Calculated properties

## one F atom replacing one O atom in amorphous In-Ga-Zn oxide (In:Ga:Zn atomic ratio 2:1:3), per-site values, averaged
HISS results
remark: a learned potential made the glass; not checked against measurements; a lower hop is often missed; one hop doesn't show how mobile it is
minimum hopping barrier E_b of F in charge state +1: 1.84 eV

## hexagonal NbN (niobium nitride) [P-6m2, #187], bound O–vacancy pair, with the vacancy on the N site,, O adjacent to 6 Nb and 2 N
r2SCAN meta-GGA results
O Bader charge: -1.30 e
oxygen atomic volume V from Bader partitioning: 9.4 Å3

## HfZrO₄ (HZO) [Pc, #7], hafnium-site lanthanum neighboring hafnium-site tungsten, polar orthorhombic phase, Hf and Zr in alternate (001) planes, charge -2, spin 3/2, about C1 symmetry, nucleus: La with 8 O at 2.23 to 3.00 Å, part of the defect, 3.44 Å from the atom with the most spin
DD-PBE0 on HSE06 geometries results
N↑ − N↓ in the atom's Voronoi cell: 0.006 electrons

## P vacancy near the interface between HfO₂ and In-terminated InP(001), 8.0 Å into the InP from interface 1, the upper cation-terminated (001) face of InP against HfO2, at a site bonded to 4 In, Fermi level at the VBM of InP, against black P
HISS results
remark: one site in one model; not converged with the cell's size; not checked against measurements
E^f (q = +3): 1.05 eV
E^f (q = +2): 1.67 eV
E^f (q = +1): 1.94 eV

## one H atom filling a monovacancy 0.7 Å beneath the Ru(10-10) surface, H relaxed to one side of the vacancy, including the energy of vacancy formation
rev-vdW-DF2 results
remark: this method missed its lab check on pure metals
defect formation energy of substitutional H at Ru site, referenced to gaseous ½ H₂ and elemental solid Ru: 1.15 eV
segregation energy E_seg with respect to the same type of site at a depth of 4.6 Å (negative if this site is favoured): -1.41 eV

## wurtzite AlN [P63mc], Hf on Al's site next to Y on Al's site, charge 0, spin 1/2, about C1 symmetry, nucleus: N with 3 Al at 1.87 to 1.89 Å and 1 Hf at 2.10 Å, 2.1 Å from the atom with the most spin
DD-PBE0 on HSE06 geometries results
a_iso(¹⁴N): 11.3 MHz
¹⁴N anisotropic hyperfine constant b (A∥ = a + 2b): 1.62 MHz
¹⁴N NQCC: -0.93 MHz
N↑ − N↓ in the atom's Voronoi cell: 0.035 electrons

## diamond (carbon), substitutional germanium atom neighboring a carbon self-interstitial, charge -1, Cs symmetry, local vibrational mode: the 2nd highest of 5 found about its light atoms
PBEsol at r²SCAN's lattice results
remark: the defect has a further local mode, which wasn't calculated
vibrational frequency in the harmonic approximation: 1613 cm^-1

## diamond cubic silicon [Fd-3m, #227], substitutional gold atom neighboring a vanadium interstitial defect, charge -1, spin 3/2, about C3v symmetry, nucleus: V with 9 Si at 2.49 to 2.72 Å and 1 Au at 2.61 Å, part of the defect and with the most spin
HSE06 hybrid DFT results
remark: not checked against measurements; sensitive to the k-mesh
⁵¹V quadrupolar coupling constant: 1.01 MHz
asymmetry parameter of the electric-field-gradient (EFG) tensor: 0.00

## a-Al₂O₃-coated a-InGaZn₄O₇, O atom (bonded to 2 Al at 1.77 to 1.82 Å and 1 In at 2.32 Å; bonded to the added In; 1.8 Å into the amorphous Al2O3 from the interface) at In on Al's site (charge 0; 2.1 Å into the amorphous Al2O3 from the interface) in a stack
HSE06 ΔSCF results
remark: atoms' shifts narrowly missed their lab check; one small model of the interface
O 1s core-level shift with respect to the mean binding energy in the interior of a-Al₂O₃ without the defect: 0.03 eV

## ZrN [Fm-3m], in tension along [110], other stresses relaxed
r2SCAN meta-GGA results
min. phonon freq. (15% tensile strain, small-supercell q-points, excl. Γ acoustic modes, imaginary if < 0): 2.24 THz
min. phonon freq. (20% tensile strain, small-supercell q-points, excl. Γ acoustic modes, imaginary if < 0): 0.93 THz

## clean (-111) face of ZrO₂ in the monoclinic phase, O atom (bonded to C and Al, and to Zr of the surface) of intact adsorbed AlMe2(OiPr), adsorption density 0.75 nm⁻²
r²SCAN+rVV10 results
oxygen–carbon bond length: 1.44 Å
oxygen–aluminum bond length: 1.83 Å
O(adsorbate)-Zr(surface) bond distance: 2.18 Å
height above the topmost non-hydrogen atom of the adsorbate-free surface: 0.9 Å

## O adsorbed at 0.8 per nm² on H-terminated Ge(111) (one H on each top Ge), 1.25 nm² surface cell
HSE06//r²SCAN+rVV10 results
remark: r2SCAN+rVV10 missed its lab check on level shifts
highest occupied energy level in the top half of the slab with respect to vacuum: -4.76 eV
LUMO level of the upper half of the slab relative to vacuum: -3.60 eV

## bilayer of H-WSTe (S-W-Te from the bottom) on H-WSTe (Te-W-S from the bottom) sliding from AbA BaB to AbA CbC stacking, stacking listed bottom to top, anions in uppercase
rev-vdW-DF2 results
remark: not checked against measurements
lattice constant (fixed at the monolayer value): 3.346 Å

## Ge–Ge bond scission in GeH(GeH₃)₂-GeH₃ (Ge cluster model) by aqueous HF₂⁻ in the presence of NH₄⁺, 3 extra explicit H2O, [preassociated etchant] = 1 M, direct route, no adduct
r²SCAN-D4/SMD//B3LYP-D4 results
remark: this method missed its lab check; rough, as its top isn't a saddle; ωB97M-V's barriers for Ge and SiGe are far above those from measured etch rates
activation free energy at 25 °C (largest rise from the reactants or any earlier minimum): 157.9 kJ mol⁻¹
log10(k_Eyring/s⁻¹) per bond at 25 °C with 1 mol/L pre-associated etchant: -14.9

## zinc-blende boron arsenide, arsenic-site sulfur, charge 0, 1 unpaired e⁻, defect conc. 1E20/cm³
HSE06 (partly with r²SCAN force constants) + T-matrix and Boltzmann transport results
remark: the same calculation in r2SCAN missed its lab check; leaves out scattering by the defect's spin or reorientation; from a small supercell, whose images affect the defect strongly; the force constants are rough
phonon thermal conductivity k_ph at 300 K for a Casimir length of 20 nm: 19.7 W/m·K
phonon thermal conductivity k_ph at 300 K for a Casimir length of 100 nm: 53.5 W/m·K
phonon thermal conductivity k_ph at 300 K for a Casimir length of 1000 nm: 104 W/m·K

## a-Ga-Zn-O (cation ratio Ga:Zn = 5:1), O atom (bonded to 3 Ga at 1.85 to 1.88 Å), pristine, quenched model 6
r2SCAN meta-GGA results
remark: such values missed their lab check; a learned potential made the glass
¹⁷O QCC (C_Q): 5.84 MHz
EFG tensor asymmetry: 0.49

## cubic HfN (hafnium nitride) [Fm-3m, #225], freestanding (110) thin film (t = 1.75 nm), 11-layer slab at 300 K, current in the [1-10] direction
RPBE on rescaled r²SCAN geometries results
remark: not checked against measurements
Sharvin conductance per width G_Sh/W at a Fermi-level offset of -0.2 eV: 19.0 G₀/nm
Sharvin conductance per width G_Sh/W at a Fermi-level offset of -0.1 eV: 18.7 G₀/nm
Sharvin conductance per width G_Sh/W at a Fermi-level offset of +0.1 eV: 20.2 G₀/nm
Sharvin conductance per width G_Sh/W at a Fermi-level offset of +0.2 eV: 19.7 G₀/nm

## an extra W atom in hydrogenated amorphous silicon carbide (SiC:H) with 42% H, mean over cells' lowest sites
r²SCAN+rVV10 on r²SCAN geometries results
remark: not checked against measurements; the glass is a bond-switching model; an electronic state is unsure
donor level (0/+1) above E_v: 0.56 eV

## [RuO(C₃H₂O₄)(H₂O)₃]⁰(aq), octahedral, triplet, ligand bound by 2 carboxyl O; ligand, in any protonation state: malonate
B3LYP-D4/C-PCM with 12 explicit outer waters results
Ru–O(ligand carboxyl) bond distance (mean): 2.013 Å
mean bond length ⟨Ru–O_oxo⟩: 1.758 Å
mean Ru–O(H2O) bond length: 2.133 Å
count of donated hydrogen bonds to outer-sphere water: 6
number of hydrogen bonds accepted from outer-sphere water molecules: 5

## the reaction MoOF4* + H* → MoOF3* + HF* on Mo(110) precovered with 10.7 H per nm², 1.12 nm² cell
r²SCAN+rVV10//rev-vdW-DF2 results
remark: the same calculation in rev-vdW-DF2 missed its lab check on clean surfaces' barriers; the barrier may be too high, as the path starts above the reactants' lowest state; the clean surface's value is doubtful; the barrier may be too low, as DFT didn't follow the whole path
ΔE_TS relative to the clean surface (gas-phase reference for both): 0.97 eV

## gaseous GeOF, name: fluorooxogermanium
binary-encounter-Bethe (BEB) theory on G0W0 levels//ωB97X-D3(BJ) results
remark: not checked against measurements
total ionization cross section at an incident electron energy of 100 eV: 5.76 Å²
total ionization cross section at an incident electron energy of 200 eV: 4.89 Å²
total ionization cross section at an incident electron energy of 500 eV: 3.04 Å²
total ionization cross section at an incident electron energy of 1000 eV: 1.89 Å²

## tetragonal TiTaN₂ [I4₁/amd, #141], tantalum-site sodium, alloy with ordered site occupancies
optB86b-vdW on r²SCAN geometries results
remark: not checked against measurements
solution energy of Na relative to bulk Na and bulk Ta: 0.71 eV

## β-PbF2(111), reaction PbCl* + F* + HCl(g) → PbCl2* + HF(g) at a top Pb atom (originally bonded to 7 F), 1.35 nm² cell
RPBE//r²SCAN+rVV10 results
remark: not checked against measurements; may include a rearrangement of the surface
reaction energy for uptake of the ligand: -0.26 eV

## oxidation of the Ge-Ge bond in the GeH₂(OH)-GeH₃ cluster (a model for germanium) by CH3C(O)OOH in the presence of HF in aqueous medium, 3 extra explicit H2O, preassociated etchant at 1 mol/L, multistep oxidation
ωB97M-V/C-PCM//B3LYP-D4 results
remark: this method missed its lab check; probably too high, as this functional overestimates saddles with a long O-O bond; ωB97M-V's barriers for Ge and SiGe are far above those from measured etch rates
activation free energy at 25 °C (largest rise from the reactants or any earlier minimum): 109.6 kJ mol⁻¹
log10(k_Eyring/s⁻¹) per bond at 25 °C with 1 mol/L pre-associated etchant: -6.4